[r²SCAN] MoB2O6 in Cm, #8: ΔH_f = -2.28 eV per atom
[r2SCAN+U+rVV10] HgMnF5 (mercury manganese fluoride) in C2/c, #15: ΔH_f = -2.25 eV per atom
[r²SCAN] LaYRhAl4Si2 in P4/nmm, #129: ΔH_f = -0.77 eV per atom
[r²SCAN] RbN in P21/m: ΔH_f = -0.14 eV per atom
[r²SCAN] Ca4HfAs4 (calcium hafnium arsenide) in P2_12_12_1, #19: ΔH_f = -1.33 eV per atom
[r2SCAN+rVV10] In2VAsSe6 in Imma, #74: ΔH_f = -0.57 eV per atom
[r2SCAN+U+rVV10] AuVCl6 (gold vanadium chloride) in P-1, #2: ΔH_f = -0.92 eV per atom
[r²SCAN] NaYFe2C4 (sodium yttrium iron carbide) in Amm2, #38: ΔH_f = 0.06 eV per atom
[r²SCAN] MgCrS2 (magnesium chromium sulfide) in C2/c, #15: ΔH_f = -1.21 eV per atom
[r2SCAN+rVV10] ZnBeTe2 in Cmmm: ΔH_f = -0.41 eV per atom
[r2SCAN+U] Al2VO4 (aluminum vanadium oxide) in Cmcm, #63: ΔH_f = -3.00 eV per atom
[r2SCAN+rVV10] AgCdTeI in P3m1, #156: ΔH_f = -0.38 eV per atom
[r²SCAN] SrMn2PtTe6 (strontium manganese platinum telluride) in C2/m, #12: ΔH_f = -0.72 eV per atom
[r²SCAN] TaN2 (tantalum nitride) in Pcca, #54: ΔH_f = -0.26 eV per atom
[r²SCAN] Ta15CrC16 in Im-3m: ΔH_f = -0.64 eV per atom
[r²SCAN] Ag2Th2N2TeSe in P4/nmm, #129: ΔH_f = -1.39 eV per atom